| compound | space group | functional | result |
|---|---|---|---|
| Al8P5Bi2As | Pm | PBEsol | G$_{H}$ 36.02 GPa; VRH Young's modulus 92.07 GPa; Γ-point frequency of the computational cell's topmost phonon branch 430.6 cm^-1; ΔE$_{mix}$ vs. Pm Al$_{8}$P$_{5}$As$_{3}$ and Pm Al$_{8}$P$_{5}$Bi$_{3}$ 10.88 meV/atom; Poisson's ratio from the Hill-averaged bulk and shear moduli 0.278; aggregate compressional wave velocity V$_{P}$ 5.493 km/s |
| Hf$_{4}$RuRh$_{3}$ | I4/mmm, No. 139 | PET-MAD-S 1.6 (machine-learned potential) | G$_{H}$ 37.58 GPa; VRH Young's modulus 104.3 GPa; elastic stiffness c11 210.8 GPa; elastic stiffness c12 123.9 GPa; elastic stiffness c13 137.0 GPa; elastic stiffness c33 178.3 GPa |
| Ti$_{4}$InSbN$_{2}$ | P-6m2, No. 187 | MACE-MPA-0 (machine-learned potential) | G$_{H}$ 80.23 GPa; VRH Young's modulus 204.9 GPa; elastic stiffness c11 259.4 GPa; elastic stiffness c12 99.75 GPa; elastic stiffness c13 96.00 GPa; elastic stiffness c33 276.1 GPa |
| Ag4Hg2SiGeS8 | Pm | MACE-MPA-0 (machine-learned potential) | G$_{H}$ 14.36 GPa; VRH Young's modulus 39.35 GPa; Γ-point frequency of the computational cell's topmost phonon branch 455.9 cm^-1; ΔE$_{mix}$ vs. Pmn21 Ag$_{2}$HgSiS$_{4}$ and Pmn21 Ag$_{2}$HgGeS$_{4}$ 0.618 meV/atom; Poisson's ratio from the Hill-averaged bulk and shear moduli 0.370; aggregate compressional wave velocity V$_{P}$ 3.642 km/s |
| Hf$_{3}$TiNb$_{2}$CoSb$_{2}$ | Amm2, No. 38 | MACE-MPA-0 (machine-learned potential) | G$_{H}$ 56.14 GPa; VRH Young's modulus 149.9 GPa; Γ-point frequency of the computational cell's topmost phonon branch 193.2 cm^-1; ΔE$_{mix}$ vs. P-62m Hf$_{3}$Ti$_{3}$CoSb$_{2}$ and P-62m Hf$_{3}$Nb$_{3}$CoSb$_{2}$ -3.031 meV/atom; Poisson's ratio from the Hill-averaged bulk and shear moduli 0.335; aggregate compressional wave velocity V$_{P}$ 4.689 km/s |
| AgZnCdGaTe$_{4}$ | Pm, No. 6 | PET-MAD-S 1.6 (machine-learned potential) | G$_{H}$ 14.42 GPa; VRH Young's modulus 38.78 GPa; Γ-point frequency of the computational cell's topmost phonon branch 211.1 cm^-1; ΔE$_{mix}$ vs. Pm AgCd$_{2}$GaTe$_{4}$ and Pm AgZn$_{2}$GaTe$_{4}$ -0.929 meV/atom; Poisson's ratio from the Hill-averaged bulk and shear moduli 0.344; aggregate compressional wave velocity V$_{P}$ 3.265 km/s |
| MnFeNi2 | R3m | SevenNet-l3i5 (machine-learned potential) | G$_{H}$ 91.93 GPa; VRH Young's modulus 252.5 GPa; elastic stiffness c11 464.1 GPa; elastic stiffness c12 253.8 GPa; elastic stiffness c13 242.3 GPa; elastic stiffness c33 595.8 GPa |
| Mg4Zr5 | I4/mmm | EAM (force field) | G$_{H}$ 33.50 GPa; VRH Young's modulus 90.66 GPa; elastic stiffness c11 159.6 GPa; elastic stiffness c12 55.07 GPa; elastic stiffness c13 94.10 GPa; elastic stiffness c33 120.9 GPa |
| Al$_{4}$PAsSb$_{2}$ | P3m1, No. 156 | PET-OMAD-S+D3(BJ) (machine-learned potential) | G$_{H}$ 28.90 GPa; VRH Young's modulus 75.44 GPa; elastic stiffness c11 101.0 GPa; elastic stiffness c12 47.85 GPa; elastic stiffness c13 39.72 GPa; elastic stiffness c33 126.2 GPa |
| Ba4O3 | P-43m | MACE-MPA-0 (machine-learned potential) | G$_{H}$ 9.23 GPa; VRH Young's modulus 24.40 GPa; elastic stiffness c11 30.66 GPa; elastic stiffness c12 18.86 GPa; elastic stiffness c44 12.47 GPa; Poisson's ratio from the Hill-averaged bulk and shear moduli 0.322 |
| CsRbFeH$_{4}$ | I-4m2, No. 119 | MACE-MPA-0 (machine-learned potential) | G$_{H}$ 5.36 GPa; VRH Young's modulus 14.24 GPa; Γ-point frequency of the computational cell's topmost phonon branch 1633 cm^-1; ΔE$_{mix}$ vs. I4/mmm Cs$_{2}$FeH$_{4}$ and I4/mmm Rb$_{2}$FeH$_{4}$ 7.130 meV/atom; Poisson's ratio from the Hill-averaged bulk and shear moduli 0.328; aggregate compressional wave velocity V$_{P}$ 2.706 km/s |
| Ga$_{5}$Al$_{3}$TeSe$_{7}$ | P3m1, No. 156 | MACE-MPA-0+D3(BJ) (machine-learned potential) | G$_{H}$ 18.98 GPa; VRH Young's modulus 48.28 GPa; elastic stiffness c11 76.85 GPa; elastic stiffness c12 24.57 GPa; elastic stiffness c13 17.10 GPa; elastic stiffness c33 53.09 GPa |